| crystal | space group | system | method | remark | specific surface energy [J/m2] |
|---|---|---|---|---|---|
| CoFe4Pt3 (1 0 0) surface | I4/mmm | thickness t = 3.8 Å | EAM (force field) | - | 2.60 |
| IrPtNi2Al4 | I4mm | (100) surface, 8.1 Å film | PBEsol | - | 1.72 |
| ordered Hg0.5Zn0.5Se0.5Te0.5 (1 1 0) surface | Pmn21 | thickness t = 7.7 Å | PBEsol | - | 0.37 |
| In2MgRh3 (11-20) surface | P-3m1 | thickness t = 8.9 Å | HISS | doubtful: it includes the strain energy of another functional's geometry | 1.73 |
| AgAlScZn (1 1 0) surface | F-43m | thickness t = 6.8 Å | LDA | doubtful: it includes the strain energy of another functional's geometry | 1.47 |
| In4ScY3 (1 1 0) surface | P4/mmm | thickness t = 5.1 Å | r2SCAN | - | 0.97 |
| GaRhV2 (1 0 0) surface | I4/mmm | thickness t = 6.2 Å | PBEsol | - | 2.43 |
| AgRu5Sc6 (0 0 1) surface | Immm | thickness t = 20.2 Å | WC | doubtful: it includes the strain energy of another functional's geometry | 2.27 |
| D1a Ni4W (1 0 1) surface | - | thickness t = 11.9 Å | OFR2 | doubtful: it includes the strain energy of another functional's geometry | 3.07 |
| Ge2MgRu2 (1 0 0) surface | I4/mmm | thickness t = 8.4 Å | HSE06 | doubtful: it includes the strain energy of another functional's geometry | 1.84 |
| Cu3Ni2Y2 (1 0 0) surface | C2/m | thickness t = 8.8 Å | HSE06 | doubtful: it includes the strain energy of another functional's geometry | 1.07 |
| NiPd2 (1 0 0) surface | I4/mmm | thickness t = 4.1 Å | r2SCAN | - | 1.89 |
| Al2BaPt2 (1 0 0) surface | P4/nmm | thickness t = 8.9 Å | rev-vdW-DF2 | doubtful: it includes the strain energy of another functional's geometry | 0.99 |
| ordered Cd0.2Hg0.8Se0.6Te0.4 (1 0 0) surface | Imm2 | thickness t = 4.5 Å | PET-OMat-S (machine-learned potential) | - | 0.10 |
| Hf6CN2 | P-31m | (11-20) surface, 5.6 Å film | HISS | doubtful: it includes the strain energy of another functional's geometry | 2.77 |
| Fe5Sn (1 0 0) surface | C2/m | thickness t = 14.3 Å | PBEsol | - | 2.39 |